Simulation summary

1. NbTaLiNaO6 (R3, No. 146): PBEsol density 5.554 g cm⁻³, mean nearest-neighbour (NN) spacing 1.977 Å, lattice constant a 5.281 Å, length of lattice vector c 14.85 Å, average distance d_avg from Nb to the 3 nearest atoms 1.905 Å, average distance d_avg from Ta to the 3 nearest atoms 1.905 Å
2. PbCdSSe (I-4m2, No. 119): r²SCAN density 7.136 g cm⁻³, mean nearest-neighbour (NN) spacing 2.748 Å, lattice constant a 5.937 Å, length of lattice vector c 11.37 Å, average distance d_avg from Pb to the 6 nearest atoms 2.987 Å, average distance d_avg from Cd to the 6 nearest atoms 2.873 Å
3. AlGa7P2As6 (Cm): PBEsol density 4.834 g cm⁻³, mean nearest-neighbour (NN) spacing 2.407 Å, lattice constant a 13.74 Å, lattice constant b 7.928 Å, length of lattice vector c 7.931 Å, cell angle beta (conventional cell) 125.3 deg
4. TiMgO3 (R32, No. 155): PBEsol density 3.928 g cm⁻³, mean nearest-neighbour (NN) spacing 1.968 Å, lattice constant a 5.084 Å, length of lattice vector c 13.62 Å, average distance d_avg from Ti to the 6 nearest atoms 1.971 Å [lab value: TiMgO3 (R-3): density = 3.89 g/cm³]
5. GaCo3Ti2 (P6_3/mmc, No. 194): PBE density 7.373 g cm⁻³, mean nearest-neighbour (NN) spacing 2.458 Å, lattice constant a 4.874 Å, length of lattice vector c 7.493 Å, average distance d_avg from Co to the 12 nearest atoms 2.597 Å
6. Li7NaO4 (P-43m, No. 215): PBEsol density 2.115 g cm⁻³, mean nearest-neighbour (NN) spacing 2.021 Å, lattice constant a 4.739 Å, average distance d_avg from Na to the 4 nearest atoms 2.150 Å, average distance d_avg from Li to the 4 nearest atoms 2.040 Å
7. SnSi2S6 (C2, No. 5): PBEsol density 2.958 g cm⁻³, mean nearest-neighbour (NN) spacing 2.167 Å, lattice constant a 10.80 Å, lattice constant b 5.567 Å, length of lattice vector c 6.865 Å, cell angle beta (conventional cell) 92.33 deg
8. SnZn2GeS6 (R3, No. 146): PBE density 4.338 g cm⁻³, mean nearest-neighbour (NN) spacing 2.437 Å, lattice constant a 6.321 Å, length of lattice vector c 17.07 Å, average distance d_avg from Sn to the 6 nearest atoms 2.611 Å, average distance d_avg from Ge to the 6 nearest atoms 2.471 Å
9. Au3Ga2Ba (P-3m1, No. 164): r²SCAN density 10.71 g cm⁻³, mean nearest-neighbour (NN) spacing 2.803 Å, lattice constant a 4.490 Å, length of lattice vector c 7.709 Å, average distance d_avg from Ga to the 7 nearest atoms 2.768 Å, average distance d_avg from Au to the 7 nearest atoms 2.841 Å
10. Rb7CsO4 (P-43m, No. 215): PBEsol density 4.286 g cm⁻³, mean nearest-neighbour (NN) spacing 2.914 Å, lattice constant a 6.754 Å, average distance d_avg from Rb to the 4 nearest atoms 2.920 Å, average distance d_avg from Cs to the 4 nearest atoms 2.957 Å
11. AgSbS3 (C2/m, No. 12): r²SCAN density 4.192 g cm⁻³, mean nearest-neighbour (NN) spacing 2.402 Å, lattice constant a 12.13 Å, lattice constant b 6.893 Å, length of lattice vector c 7.732 Å, cell angle beta (conventional cell) 127.0 deg
12. GaAlIn3Sb5 (Cm): r²SCAN density 5.335 g cm⁻³, mean nearest-neighbour (NN) spacing 2.720 Å, lattice constant a 23.48 Å, lattice constant b 4.521 Å, length of lattice vector c 6.401 Å, cell angle beta (conventional cell) 105.8 deg
13. SnZnCaSe4 (Aem2, No. 39): PBEsol density 4.717 g cm⁻³, mean nearest-neighbour (NN) spacing 2.538 Å, lattice constant a 10.00 Å, lattice constant b 8.389 Å, length of lattice vector c 9.063 Å, average distance d_avg from Ca to the 4 nearest atoms 2.936 Å
14. ZnBe (R-3m, No. 166): PBEsol density 5.661 g cm⁻³, mean nearest-neighbour (NN) spacing 2.376 Å, lattice constant a 4.487 Å, length of lattice vector c 11.26 Å, average distance d_avg from Be to the 12 nearest atoms 2.456 Å, average distance d_avg from Zn to the 12 nearest atoms 2.588 Å
15. Al4Sb2AsBi (I-42m, No. 121): PBE density 4.533 g cm⁻³, mean nearest-neighbour (NN) spacing 2.598 Å, lattice constant a 6.151 Å, length of lattice vector c 24.61 Å, average distance d_avg from Sb to the 4 nearest atoms 2.697 Å, average distance d_avg from As to the 4 nearest atoms 2.532 Å
16. Cd4SeS3 (P-43m, No. 215): PBE density 4.806 g cm⁻³, mean nearest-neighbour (NN) spacing 2.588 Å, lattice constant a 5.999 Å, average distance d_avg from S to the 4 nearest atoms 2.578 Å, average distance d_avg from Se to the 4 nearest atoms 2.659 Å